InGa2N3 in #8, +2% (100) biaxial strain / GFN1-xTB (tight binding) / E_strain: 6.365 meV per atom / average in-plane normal stress (+ tensile, − compressive): 3.477 GPa
GeSi2 in #12, -4.5% (001) biaxial strain / GGA-PBEsol / E_strain: 58.83 meV per atom / average in-plane normal stress (+ tensile, − compressive): -10.29 GPa
Sn3GeSe8 in P2/m, -1% uniaxial strain along [100] / PBE+D3(BJ) / E_strain: 0.734 meV per atom / longitudinal stress in uniaxial tension (+) or compression (−): -0.936 GPa
monoclinic hafnia, +4.5% (001) biaxial strain / PET-OMat-S (machine-learned potential) / E_strain: 53.73 meV per atom / average in-plane normal stress (+ tensile, − compressive): 15.22 GPa